Simulation summary

Calculations on a Ga atom (neighbours O at 1.84, 1.86 and 1.86 Å; nearest metal Ga at 2.61 Å; 3.25 Å from the defect) with the most spin in its sphere at an O vacancy holding one H (charge 0; as H on metal; the missing O was bonded to 1 Ga and 3 Zn; nearest metals Zn at 1.5 Å, Ga at 2.1 Å, Zn at 2.6 Å, Zn at 3.1 Å and Ga at 3.2 Å) in a-In–Ga–Zn–O with cation ratio In:Ga:Zn = 1:3:6 with r²SCAN (remark: a learned potential made the glass; this form is never the stable one in HSE06) yield a s-channel spin population in the atom's projector augmented-wave sphere of 0.054 electrons, a np↑ − np↓ within the atomic PAW sphere of 0.093 electrons and a nd↑ − nd↓ in the atom's PAW sphere of 0.015 electrons.
Calculations on an In atom (neighbours O at 2.07, 2.11, 2.16, 2.16 and 2.25 Å; nearest metal Zn at 2.91 Å; 5.29 Å from the defect) at an O vacancy (charge +1; the missing O was bonded to 2 In and 3 Zn; nearest metals Zn at 1.9 Å, In at 2.2 Å, Zn at 2.4 Å, Zn at 2.6 Å and In at 2.6 Å) in a-In-Zn-O (cation ratio In:Zn = 1:1) with LAK on r2SCAN geometries (remark: a learned potential made the glass; it may ionize in a larger cell; this form is never the stable one in HSE06) yield a s-channel spin population in the atom's projector augmented-wave sphere of 0.003 electrons, a np↑ − np↓ within the atomic PAW sphere of 0.003 electrons and a nd↑ − nd↓ in the atom's PAW sphere of 0.001 electrons.
Calculations on an In atom (neighbours O at 2.15, 2.16, 2.17, 2.23, 2.26 and 2.34 Å; nearest metal Ga at 3.10 Å; 4.9 Å from the defect) at an O vacancy holding one H (charge 0; as H on metal; the missing O was bonded to 2 Ga and 1 Zn; nearest metals Ga at 1.7 Å, Ga at 2.0 Å, Zn at 2.2 Å, Ga at 3.3 Å and Ga at 3.3 Å) in a-In–Ga–Zn–O with cation ratio In:Ga:Zn = 1:4:1 with r²SCAN (remark: a learned potential made the glass; it may ionize in a larger cell; this form is never the stable one in HSE06) yield a s-channel spin population in the atom's projector augmented-wave sphere of 0.010 electrons, a np↑ − np↓ within the atomic PAW sphere of 0.002 electrons and a nd↑ − nd↓ in the atom's PAW sphere of 0.000 electrons.
With LAK on r2SCAN geometries, we obtain for an In atom (neighbours O at 2.09, 2.09, 2.15, 2.19 and 2.26 Å; nearest metal Zn at 2.96 Å; 4.9 Å from the defect) at an O vacancy (charge +1; the missing O was bonded to 2 In, 1 Ga and 1 Zn; nearest metals Ga at 1.8 Å, In at 2.2 Å, In at 2.6 Å, Zn at 2.7 Å and Ga at 3.7 Å) in amorphous In-Ga-Zn oxide (In:Ga:Zn = 3:1:2) (remark: a learned potential made the glass; it may ionize in a larger cell; this form is never the stable one in HSE06) a s-channel spin population in the atom's projector augmented-wave sphere of 0.002 electrons, a np↑ − np↓ within the atomic PAW sphere of 0.001 electrons and a nd↑ − nd↓ in the atom's PAW sphere of 0.000 electrons.
With HSE06 on r2SCAN geometries, we obtain for a Zn atom (neighbours O at 1.89, 2.04, 2.15, 2.19 and 2.47 Å; H at 1.78 Å; nearest metal Zn at 2.50 Å; 1.78 Å from the defect) at interstitial H (charge 0; as H on metal; nearest metals Zn at 1.8 Å, Zn at 1.8 Å, Zn at 1.8 Å, In at 2.9 Å and Zn at 3.3 Å) in a-In–Ga–Zn–O with cation ratio In:Ga:Zn = 5:1:6 (remark: a learned potential made the glass; the structure isn't a minimum in HSE06; this form is never the stable one in HSE06) a s-channel spin population in the atom's projector augmented-wave sphere of -0.006 electrons, a np↑ − np↓ within the atomic PAW sphere of -0.006 electrons and a nd↑ − nd↓ in the atom's PAW sphere of 0.054 electrons.
Calculations on a Zn atom (neighbours O at 1.94, 1.99, 2.02 and 2.07 Å; nearest metal Ga at 3.00 Å; 3.81 Å from the defect) at interstitial H (charge 0; as H on metal; nearest metals Zn at 1.7 Å, Zn at 1.9 Å, Ga at 2.9 Å, Zn at 3.6 Å and Ga at 3.7 Å) in a-Ga-Zn-O (cation ratio Ga:Zn = 1:2) with HSE06 on r2SCAN geometries (remark: a learned potential made the glass; the structure isn't a minimum in HSE06; this form is never the stable one in HSE06) yield a s-channel spin population in the atom's projector augmented-wave sphere of -0.001 electrons, a np↑ − np↓ within the atomic PAW sphere of 0.000 electrons and a nd↑ − nd↓ in the atom's PAW sphere of 0.003 electrons.
With HSE06 on r2SCAN geometries, we obtain for a Ga atom (neighbours O at 1.81, 1.84, 1.88 and 1.89 Å; nearest metal In at 3.01 Å; 1.97 Å from the defect) at an O vacancy (charge +1; the missing O was bonded to 3 Ga; nearest metals Ga at 1.9 Å, Ga at 2.0 Å, Ga at 2.5 Å, In at 3.2 Å and Ga at 3.3 Å) in amorphous In-Ga oxide (In:Ga = 1:2) (remark: a learned potential made the glass; it may ionize in a larger cell; this form is never the stable one in HSE06) a s-channel spin population in the atom's projector augmented-wave sphere of 0.006 electrons, a np↑ − np↓ within the atomic PAW sphere of 0.007 electrons and a nd↑ − nd↓ in the atom's PAW sphere of 0.004 electrons.
Calculations on a Ga atom (neighbours O at 1.89, 1.92, 2.09 and 2.09 Å; nearest metal Ga at 3.05 Å; 1.76 Å from the defect) with the most spin in its sphere at an O vacancy holding one H (charge 0; as H on metal; the missing O was bonded to 3 Ga; nearest metals Ga at 1.8 Å, Ga at 1.8 Å, Ga at 2.5 Å, Ga at 3.1 Å and Ga at 3.4 Å) in Ga₂O₃ (amorphous) with r²SCAN (remark: a learned potential made the glass; this form is never the stable one in HSE06) yield a s-channel spin population in the atom's projector augmented-wave sphere of 0.137 electrons, a np↑ − np↓ within the atomic PAW sphere of 0.095 electrons and a nd↑ − nd↓ in the atom's PAW sphere of 0.005 electrons.
Calculations on an In atom (neighbours O at 2.09, 2.10, 2.12, 2.16 and 2.20 Å; nearest metal Zn at 3.01 Å; 4.8 Å from the defect) at an O vacancy (charge +1; the missing O was bonded to 2 Ga and 1 Zn; nearest metals Ga at 1.6 Å, Ga at 1.9 Å, Zn at 2.1 Å, Zn at 3.0 Å and In at 3.2 Å) in amorphous In-Ga-Zn oxide (In:Ga:Zn = 2:1:2) with HSE06 on r2SCAN geometries (remark: a learned potential made the glass; this form is never the stable one in HSE06) yield a s-channel spin population in the atom's projector augmented-wave sphere of 0.002 electrons, a np↑ − np↓ within the atomic PAW sphere of 0.002 electrons and a nd↑ − nd↓ in the atom's PAW sphere of 0.001 electrons.
With HSE06 on r2SCAN geometries, we obtain for an In atom (neighbours O at 2.10, 2.17, 2.23 and 2.36 Å; H at 1.80 Å; nearest metal Ga at 3.17 Å; 1.8 Å from the defect) at an O vacancy holding one H (charge 0; as H on metal; the missing O was bonded to 1 In, 1 Ga and 1 Zn; nearest metals In at 1.9 Å, Zn at 2.1 Å, Ga at 2.3 Å, In at 3.3 Å and In at 3.4 Å) in a-In–Ga–Zn–O with cation ratio In:Ga:Zn = 2:3:1 (remark: a learned potential made the glass; it may ionize in a larger cell; this form is never the stable one in HSE06) a s-channel spin population in the atom's projector augmented-wave sphere of -0.012 electrons, a np↑ − np↓ within the atomic PAW sphere of 0.004 electrons and a nd↑ − nd↓ in the atom's PAW sphere of 0.011 electrons.
With HSE06 on r2SCAN geometries, we obtain for an In atom (neighbours O at 2.05, 2.05, 2.11, 2.17 and 2.38 Å; nearest metal In at 3.16 Å; 3.01 Å from the defect) at an O vacancy (charge +1; the missing O was bonded to 3 In; nearest metals In at 2.2 Å, In at 2.3 Å, In at 3.0 Å, Zn at 3.2 Å and In at 3.7 Å) in amorphous InGaZnO4 of low density (4.75 g/cm³) (remark: a learned potential made the glass; this form is never the stable one in HSE06) a s-channel spin population in the atom's projector augmented-wave sphere of 0.009 electrons, a np↑ − np↓ within the atomic PAW sphere of 0.000 electrons and a nd↑ − nd↓ in the atom's PAW sphere of 0.000 electrons.
With LAK on r2SCAN geometries, we obtain for an In atom (neighbours O at 2.10, 2.11, 2.19, 2.21, 2.22 and 2.33 Å; nearest metal In at 3.00 Å; 3.0 Å from the defect) at interstitial H (charge 0; as H on metal; nearest metals Zn at 1.7 Å, Zn at 2.0 Å, In at 2.9 Å, In at 3.0 Å and In at 3.2 Å) in a-In–Ga–Zn–O with cation ratio In:Ga:Zn = 3:1:1 (remark: a learned potential made the glass; the structure isn't a minimum in HSE06; this form is never the stable one in HSE06) a s-channel spin population in the atom's projector augmented-wave sphere of -0.002 electrons, a np↑ − np↓ within the atomic PAW sphere of -0.003 electrons and a nd↑ − nd↓ in the atom's PAW sphere of 0.000 electrons.
Calculations on an In atom (neighbours O at 2.07, 2.19, 2.19, 2.20 and 2.21 Å; nearest metal Zn at 3.06 Å; 2.4 Å from the defect) at an O vacancy holding one H (charge 0; as H on metal; the missing O was bonded to 2 In and 1 Ga; nearest metals Zn at 1.7 Å, Ga at 1.9 Å, In at 2.4 Å, In at 2.5 Å and In at 3.8 Å) in amorphous In-Ga-Zn oxide (In:Ga:Zn = 1:2:1) with LAK on r2SCAN geometries (remark: a learned potential made the glass; it may ionize in a larger cell; this form is never the stable one in HSE06) yield a s-channel spin population in the atom's projector augmented-wave sphere of 0.003 electrons, a np↑ − np↓ within the atomic PAW sphere of 0.001 electrons and a nd↑ − nd↓ in the atom's PAW sphere of 0.001 electrons.
With HSE06 on r2SCAN geometries, we obtain for an O atom (neighbours Ga at 1.85 Å (which has 4 O), Zn at 1.94 Å (3 O), Zn at 2.02 Å (4 O), Zn at 2.09 Å (3 O); 2.77 Å from the defect) at an O vacancy (charge +1; the missing O was bonded to 4 Zn; nearest metals Zn at 1.9 Å, Zn at 1.9 Å, Zn at 2.1 Å, Zn at 2.8 Å and Ga at 3.3 Å) in a-Ga-Zn-O (cation ratio Ga:Zn = 1:1) (remark: a learned potential made the glass; this form is never the stable one in HSE06) a s-channel spin population in the atom's projector augmented-wave sphere of 0.009 electrons and a np↑ − np↓ within the atomic PAW sphere of 0.059 electrons.
With r²SCAN, we obtain for an O atom (neighbours Zn at 1.93 Å (which has 4 O), Zn at 1.96 Å (4 O), In at 2.05 Å (4 O); 3.01 Å from the defect) with the most spin in its sphere at an O vacancy (charge +1; the missing O was bonded to 1 In and 2 Zn; nearest metals Zn at 1.9 Å, Zn at 1.9 Å, In at 2.1 Å, Zn at 3.3 Å and Zn at 3.4 Å) in a-In-Zn-O (cation ratio In:Zn = 1:2) (remark: a learned potential made the glass; this form is never the stable one in HSE06) a s-channel spin population in the atom's projector augmented-wave sphere of 0.006 electrons and a np↑ − np↓ within the atomic PAW sphere of 0.076 electrons.
With r²SCAN, we obtain for an In atom (neighbours O at 2.11, 2.14, 2.17, 2.26, 2.28 and 2.61 Å; nearest metal In at 3.22 Å; 4.19 Å from the defect) at an O vacancy (charge +1; the missing O was bonded to 4 In; nearest metals In at 2.2 Å, In at 2.2 Å, In at 2.3 Å, In at 2.7 Å and In at 3.8 Å) in amorphous In-Ga-Zn oxide (In:Ga:Zn = 4:1:1) (remark: a learned potential made the glass; it may ionize in a larger cell; this form is never the stable one in HSE06) a s-channel spin population in the atom's projector augmented-wave sphere of 0.007 electrons, a np↑ − np↓ within the atomic PAW sphere of 0.000 electrons and a nd↑ − nd↓ in the atom's PAW sphere of 0.001 electrons.